the I2 stacking fault on (0001) in a random wurtzite Al0.667In0.333N alloy, without segregation | HSE06 on r2SCAN geometries (remark: the same calculation in r2SCAN missed its lab check; one plane may not have kept its fault) | stacking-fault energy γ<sub>SF</sub> 127 mJ/m²